Calculated properties

* oxygen vacancy with incorporated hydrogen near the interface between amorphous ZrO2 and the amorphous Al2O3 beneath it, 5.2 Å into the amorphous Al2O3 from interface 1: TASK (remark: one site in one model; the passivant doesn't stay bonded at the defect; a nearby site is lower; a lower state of another sort isn't counted; includes a wider rearrangement of the stack; its depth differs with its charge; the same calculation in HSE06 missed its lab check) thermodynamic transition level ε(+3/+1) relative to the valence band maximum of amorphous ZrO2 1.95 eV
* Ge(111) with a monolayer of H (one on each outermost Ge atom), etch step (*Ge)GeH(OH)2 + H2O(g) → *GeH + GeH(OH)3(g) (H2O breaking the last Ge-Ge back bond), 1.25 nm² cell: r2SCAN+rVV10 (remark: this method missed its lab check on barriers) E_act (adsorbed reactants → TS) 1.63 eV, barrier height relative to the separated reactants 1.16 eV, transition-state energy relative to the adsorbed products 1.11 eV
* bixbyite In2O3 [Ia-3], interstitial P, charge +5, no free-carrier scattering: HSE06 (partly with r2SCAN force constants) + T-matrix and Boltzmann transport (remark: the same calculation in r2SCAN missed its lab check on dopants that give free carriers; the defect's scattering is probably a little low; rough, as an atom is too loosely held to be harmonic) lattice thermal conductivity at 300 K for a defect concentration of 1 × 10¹⁷ cm⁻³ 12.7 W/m-K, lattice thermal conductivity κL (300 K, 1e18 defects/cm³) 12.3 W/m-K, κph (T = 300 K, n_def = 1 × 10¹⁹ cm⁻³) 9.99 W/m-K, lattice heat conductivity for 1 × 10²⁰ defects per cubic centimetre at 300 K 5.30 W/m-K
* dimer-reconstructed (100) face of Si0.5Ge0.5 with OH bound to each dimer's silicon atom and H to its germanium partner, alternating sides along the row, etch step (*GeH)(*Si)2Si(OH) + HF(g) + H2O(g) → (*GeH)(*Si)SiF(OH) + *SiH + H2O(g) (HF breaking the Si-Si back bond, with H2O as the proton's relay), at the Si that starts bonded to O at 1.66, Si at 2.35, Si at 2.36 and Ge at 2.47 Å, whose 2.35 Å bond breaks, 1.22 nm² cell: r2SCAN+rVV10 (remark: its k-points omit Γ, so the gap may be too wide; one random arrangement of the alloy; other bonds change too) highest occupied orbital energy ε_HOMO of the slab relative to E_vac (post-step, any volatile product removed) -4.85 eV, E_LUMO − E_vac of the slab (after the step, any gaseous product desorbed) -3.20 eV
* GaN [No. 186], ordered alloy with indium at a site fraction x = 1/4 on the gallium sublattice, wurtzite structure, neutral Ga3InN4 cell of symmetry P3m1, In fills whole (0001) planes, in shear on (10-10) along [-12-10], other stresses relaxed: DFT-r2SCAN d(Ga–N) of the most stretched bond at shear strain γ = 17.5% 2.043 Å, d(Ga–N) of the most stretched bond at shear strain γ = 21% 2.057 Å, d(Ga–N) of the most stretched bond at shear strain γ = 24.5% 2.069 Å, d(Ga–N) of the most stretched bond at shear strain γ = 28% 2.078 Å, d(Ga–N) of the most stretched bond at shear strain γ = 29.8% 2.084 Å, d(Ga–N) of the most stretched bond at shear strain γ = 31.5% 2.087 Å
* rutile SnO2 [P42/mnm], Ru migration by the interstitial mechanism, path: the lowest for long-range travel, charge +2: DFT-r2SCAN (remark: a change of spin could lower the barrier; a rival form or path lies close; the supercell may bias an open shell's anisotropy; not checked against measurements) rate of change of the diffusion barrier with equibiaxial tensile strain in the (001) plane 153 meV/%, strain coefficient of the migration energy under uniaxial tension along [100] 31 meV/%
* ordered Mg0.5Zn0.5O [No. 26], Re_Mg, an ordered alloy: DD-RSH-CAM (remark: spin-orbit coupling matters here, and is left out; less sure for a partly filled d or f shell; the host's gap may be too wide) transition level ε(+1/0) measured from the VBM 4.81 eV, transition level ε(+1/0) measured down from the CBM 0.92 eV, transition level ε(0/-1) measured from the VBM 5.61 eV, transition level ε(0/-1) measured down from the CBM 0.12 eV
* alpha-quartz SiO2 [P3221], N on O's site next to interstitial Li, charge -1, spin 1/2, about C1 symmetry, nucleus: Li with 3 O at 1.85 to 2.10 Å, 1 N at 1.89 Å and 1 Si at 2.51 Å, part of the defect, 2.7 Å from the atom with the most spin: DFT-HSE06 (remark: this charge is never the stable one) isotropic HFCC of ⁷Li 1.80 MHz, ⁷Li dipolar hyperfine coupling T (A∥ = a_iso + 2T) 0.83 MHz, CQ(⁷Li) 0.27 MHz, electric field gradient asymmetry parameter 0.48, atomic spin population (Voronoi partitioning) 0.004 electrons
* c-BP, Pt_i: DFT-HSE06 (remark: a lower state may be missing; a further charge may be stable; a charge may not be stable; this method missed its lab check) most positive stable charge 2 e
* GaAlAs2 (P-4m2) with Se on 3.12% of the As sites (6.8×10²⁰ cm⁻³), ordered alloy, periodic array of neutral dopants, at the undoped r2SCAN lattice, no spin-orbit coupling: TASK on r2SCAN geometries (remark: the same calculation in HSE06 missed its lab check) optical effective mass for E ∥ c (pure host, rigid bands, equal electron count) 0.379 m_e, optical effective mass normal to c of the undoped host at the same electron density in the rigid-band approximation 0.320 m_e
* Ti-for-W substitution at the CSL interface of tetragonal WSi2(110) and TiN(111) (N-terminated), one solute atom per 0.71 nm², matched at 4:9 surface cells, rotated by 0.2°, TiN strained by 1.2% and 0.4%: DFT-r2SCAN (remark: not checked against measurements; an idealized interface, with no sites tried inside the TiN; the fracture surfaces are metastable) free-surface segregation energy (substitutional, bulk WSi2 reference, solute on the WSi2 fracture face, negative = binding) -1.31 eV
* (111) facet of CdF2, ligand transfer F* + TiCl4 → Cl* + TiFCl3, which hands Cl to a top Cd atom (originally bonded to 7 F), 1.50 nm² cell: transition-state theory on ωB97M-V//r2SCAN+rVV10 (remark: r2SCAN+rVV10 missed its lab check on barriers; a higher saddle may lie on the way; the products lie above the transition state) log10 of the rate coefficient in s⁻¹ for crossing the activation barrier from the adsorbed state, 150 °C 6.9, log10 of the rate coefficient in s⁻¹ for crossing the activation barrier from the adsorbed state, 250 °C 8.1, log10 of the rate coefficient in s⁻¹ for crossing the activation barrier from the adsorbed state, 350 °C 8.9
* clean monoclinic HfO2(001) slab, C atom (bonded to O and Mo, and to O of the surface) of intact adsorbed Mo(CO)6, coverage 0.95 per nm²: PBEsol ΔSCF on r2SCAN+rVV10 geometries (remark: its lab check passed, but had no case like this; the surface is metastable, as it has a lower form; a bond of the surface opens) C 1s binding energy (referenced to the vacuum level of the adsorbate-free surface, calibrated to one measured line) 292.61 eV
* bare Cu(100) substrate, ordered monolayer of the carboxylic acid C13H10O2 (R-COOH → RCOO* + ½ H2, R = biphenyl-4-yl), 3.94 molecules per nm², 2 per cell: optB88-vdW on rev-vdW-DF2 geometries (remark: not checked against measurements) grafting energy per molecule from the vapour onto the ungrafted surface (favourable when negative) -1.94 eV
* amorphous Ga2O3, O atom (bonded to 3 Ga at 1.86 to 1.89 Å), defect-free, quenched sample 8: DFT-r2SCAN (remark: such values missed their lab check; a learned potential made the glass) C_Q(¹⁷O) 5.70 MHz, quadrupolar asymmetry parameter ηQ 0.37
* (110) surface of molybdenum with a 2×1 superstructure of oxygen in threefold hollows at half-monolayer coverage, C atom (in C11H19O2; bonded to 4 C; one of 2 alike) of reacted 2,2,6,6-tetramethyl-3,5-heptanedione (enol) (split into C11H19O2 (on Mo) and H (on O)), coverage 0.55 per nm²: RPBE ΔSCF on r2SCAN+rVV10 geometries (remark: its lab check passed, but had no case like this; other products may be lower) C 1s core-level binding energy (CLBE, Fermi-level reference, aligned to one measured peak) 285.50 eV
* In2O3 (Ia-3) with Pb on 1.56% of the In sites (4.8×10²⁰ cm⁻³), periodic array of neutral dopants, site beside 6 O, at the undoped r2SCAN lattice, site symmetry 2, no spin-orbit coupling: DFT-r2SCAN (remark: the same calculation in HSE06 missed its lab check; another form is close in energy, and other methods may prefer it) calculated shift in bandgap energy from the undoped to the doped crystal (host-like band edges) -0.127 eV
* reaction CH3OH* → CH3* + OH* on Ir(211) precovered with 1.6 (Cp) per nm², 1.82 nm² cell: RPBE//rev-vdW-DF2 (remark: not checked against measurements) reaction energy with each species adsorbed separately -1.07 eV
* gas-phase reaction Sr(NEt2)2 → SrH(NEt2) + EtN=CHMe: transition-state theory on ωB97M(2)//PBE0-D3(BJ) (remark: not checked against measurements; the saddle lies below the separated products) log10 of the first-order rate coefficient at the high-pressure limit, in s⁻¹, at 200 °C 2.9
* amorphous Ga-Zn oxide (Ga:Zn = 5:1), O atom (bonded to 2 Ga and 1 Zn; 3.72 Å from the defect) at an O vacancy (charge +2; the missing O was bonded to 3 Ga; nearest metals Ga at 1.8 Å, Ga at 2.4 Å, Ga at 2.6 Å, Ga at 2.9 Å and Ga at 3.3 Å): LAK on r2SCAN geometries (remark: such values missed their lab check; a learned potential made the glass; includes a lasting rearrangement of the glass) C_Q(¹⁷O) 4.86 MHz
* N_O near the a-Al2O3/a-In3GaZn2O8 interface, 2.4 Å into the amorphous In3GaZn2O8 from interface 1, at a site bonded to 2 Ga + 1 Zn: DFT-HSE06 (remark: one site in one model; a metastable level; the glass itself may hold the carrier; includes a wider rearrangement of the stack; not converged with the cell's size; its depth differs with its charge; this method missed its lab check; includes rebonding) E − EV of amorphous In3GaZn2O8 for the vertical +4 → +5 transition 0.46 eV, reorganization energy in the final charge state, q = +4 → +5 1.57 eV, configuration-coordinate difference ΔQ between the +5 and +4 charge states 7.0 amu^½ Å
* baddeleyite (ZrO2), (C_O–Y_Zr) defect complex, charge +2, spin 1/2, on the O site with 3 Zr at a mean 2.09 Å, about C1 symmetry, nucleus: C with 2 O at 1.37 to 1.40 Å, 2 Zr at 2.31 to 2.54 Å and 1 Y at 2.67 Å, part of the defect and with the most spin: DD-PBE0 on HSE06 geometries isotropic HFCC for ¹³C 73.8 MHz, ¹³C anisotropic hyperfine parameter b (A∥ = a + 2b) 54.9 MHz, atomic spin population (Voronoi partitioning) 0.506 electrons
* bulk BAs (F-43m) in which Mg substitutes for 6.25% of the B (N_Mg = 2.3×10²¹ cm⁻³), periodic array of neutral dopants, at the undoped r2SCAN lattice, no spin-orbit coupling: LAK on r2SCAN geometries (remark: not checked against measurements) rigid-band EV − EF of the undoped host at the same hole density 0.590 eV, electronic density of states at EF from the undoped band structure, held rigid with the same number of valence band holes 6.5e+21 per eV per cm³
* adsorbate-free Ru(0001), band of the in-plane vibration of H bonded to three Ru (mixed with the up-and-down vibration of H bonded to three Ru; the highest in wavenumber of 3 such; one mode per cell) at the reacting site after the step SiH2Cl* → SiH2* + Cl* (earlier: SiH2Cl2 dissociates at its bond to Cl), 1.0 nm² cell: rev-vdW-DF2 (remark: such values missed their lab check in r2SCAN+rVV10; two H had left the Si atom beforehand, which the equation doesn't show; the product may have lower forms) harmonic normal-mode frequency 895 cm-1